When TiNbAlC (No. 187) (+0.8% equibiaxial strain in (0001)) is calculated with r2SCAN, the lattice parameter along the a axis is 3.093 Å, the cell length c is 13.80 Å, the density is 5.221 g/cm³, the avg. NN distance r_NN is 2.323 Å, the shortest Nb–neighbor distance in the first coordination shell is 2.200 Å and the maximum first-shell Nb–neighbour separation r_max is 2.200 Å.